Calculated properties

r2SCAN gives an O atom (bonded to 1 In and 2 Ga; 3.10 Å from the defect) at an O vacancy (charge 0; the missing O was bonded to 3 In and 1 Ga; nearest metals In at 1.5 Å, In at 2.1 Å, In at 2.4 Å, Ga at 2.8 Å and In at 3.7 Å) in amorphous InGaZnO4 (cooled at 270 K/ps) (remark: such values missed their lab check; a learned potential made the glass) a ¹⁷O quadrupolar coupling constant C_Q of 5.28 MHz and an asymmetry parameter of the nuclear quadrupole interaction of 0.56.
r2SCAN gives an O atom (bonded to 1 Ga and 2 Zn; to 1 In, 1 Ga and 2 Zn without the defect; 3.68 Å from the defect) at interstitial H (charge +1; as a hydroxyl; nearest metals Zn at 2.3 Å, Zn at 2.4 Å, Zn at 2.8 Å, In at 2.9 Å and Zn at 2.9 Å) in amorphous In-Ga-Zn-O (In:Ga:Zn = 4:2:3) (remark: such values missed their lab check; a learned potential made the glass) a ¹⁷O quadrupolar coupling constant C_Q of 4.63 MHz and an asymmetry parameter of the nuclear quadrupole interaction of 0.65.
r2SCAN gives an O atom (bonded to 1 In and 3 Ga; 2.81 Å from the defect) at interstitial H (charge -1; as H on metal; nearest metals Ga at 1.5 Å, Ga at 2.2 Å, Ga at 2.8 Å, Ga at 3.1 Å and Ga at 3.7 Å) in a-InGaO (In:Ga = 1:2) (remark: such values missed their lab check; a learned potential made the glass; usually not the lowest form at this charge; includes a lasting rearrangement of the glass) a ¹⁷O quadrupolar coupling constant C_Q of -1.75 MHz and an asymmetry parameter of the nuclear quadrupole interaction of 0.54.
HSE06 on r2SCAN geometries gives an O atom (bonded to 3 In and 1 Ga; 3.44 Å from the defect) at an O vacancy (charge 0; the missing O was bonded to 1 In, 1 Ga and 2 Zn; nearest metals Ga at 1.7 Å, In at 1.8 Å, Zn at 1.9 Å, Zn at 2.8 Å and Zn at 2.9 Å) in amorphous In-Ga-Zn oxide (In:Ga:Zn = 5:1:6) (remark: such values missed their lab check; a learned potential made the glass; the sign means little, as η is near 1) a ¹⁷O quadrupolar coupling constant C_Q of -1.50 MHz.
HSE06 on r2SCAN geometries predicts that an O atom (bonded to 1 In, 1 Ga and 2 Zn at 1.98 to 2.42 Å) in amorphous In-Ga-Zn oxide (In:Ga:Zn = 1:2:1) (defect-free, quenched sample 3) (remark: such values missed their lab check; a learned potential made the glass) has a ¹⁷O quadrupolar coupling constant C_Q of -2.78 MHz.
HSE06 on r2SCAN geometries gives an O atom (bonded to 3 In and 1 Zn at 1.98 to 2.59 Å) in amorphous In-Ga-Zn-O (In:Ga:Zn = 3:1:2) (defect-free, quenched sample 2) (remark: such values missed their lab check; a learned potential made the glass) a ¹⁷O quadrupolar coupling constant C_Q of 1.75 MHz.
r2SCAN gives an O atom (bonded to 3 In and 1 Ga; 3.75 Å from the defect) at an O vacancy holding one H (charge +1; as H on metal; the missing O was bonded to 3 In; nearest metals In at 2.0 Å, In at 2.2 Å, In at 2.5 Å, Ga at 3.4 Å and In at 3.4 Å) in amorphous In-Ga oxide (In:Ga = 1:1) (remark: such values missed their lab check; a learned potential made the glass) a ¹⁷O quadrupolar coupling constant C_Q of 1.27 MHz and an asymmetry parameter of the nuclear quadrupole interaction of 0.36.
LAK on r2SCAN geometries gives an O atom (bonded to 4 In at 2.08 to 2.31 Å) (the lower in coupling of 2 such) in amorphous In-Ga-Zn-O (In:Ga:Zn = 5:1:3) (defect-free, quenched sample 3) (remark: such values missed their lab check; a learned potential made the glass; the sign means little, as η is near 1) a ¹⁷O quadrupolar coupling constant C_Q of 2.41 MHz.
HSE06 on r2SCAN geometries gives an O atom (bonded to 4 In; 2.88 Å from the defect) at an O vacancy holding one H (charge -1; as H on metal; the missing O was bonded to 4 In; nearest metals In at 2.2 Å, In at 2.2 Å, In at 2.2 Å, In at 2.3 Å and In at 3.6 Å) in amorphous In-Ga-Zn-O (In:Ga:Zn = 10:1:1) (remark: such values missed their lab check; a learned potential made the glass; it may ionize in a larger cell; metals trap two of the electrons, and in HSE06 such forms are almost never as stable as charge +1) a ¹⁷O quadrupolar coupling constant C_Q of -0.69 MHz.
r2SCAN gives an O atom (bonded to 3 In and 1 Ga; 3.89 Å from the defect) at interstitial H (charge -1; as H on metal; nearest metals In at 1.9 Å, In at 1.9 Å, Zn at 2.7 Å, In at 3.2 Å and In at 3.3 Å) in amorphous In-Ga-Zn-O (In:Ga:Zn = 3:2:1) (remark: such values missed their lab check; a learned potential made the glass; usually not the lowest form at this charge) a ¹⁷O quadrupolar coupling constant C_Q of -1.35 MHz and an asymmetry parameter of the nuclear quadrupole interaction of 0.69.
HSE06 on r2SCAN geometries gives an O atom (bonded to 3 In; 3.50 Å from the defect) at an O vacancy (charge 0; the missing O was bonded to 4 In; nearest metals In at 1.8 Å, In at 2.0 Å, In at 2.8 Å, In at 2.8 Å and In at 3.7 Å) in a-InZnO (In:Zn = 5:1) (remark: such values missed their lab check; a learned potential made the glass; the structure isn't a minimum in HSE06; it may ionize in a larger cell; includes a lasting rearrangement of the glass) a ¹⁷O quadrupolar coupling constant C_Q of 3.86 MHz.
LAK on r2SCAN geometries gives an O atom (bonded to 2 Ga and 2 Zn; 3.04 Å from the defect) at an O vacancy (charge 0; the missing O was bonded to 2 Ga and 2 Zn; nearest metals Ga at 1.6 Å, Ga at 1.7 Å, Zn at 2.6 Å, Zn at 2.8 Å and Zn at 3.3 Å) in a-GaZnO (Ga:Zn = 1:2) (remark: such values missed their lab check; a learned potential made the glass; includes a lasting rearrangement of the glass) a ¹⁷O quadrupolar coupling constant C_Q of -2.55 MHz.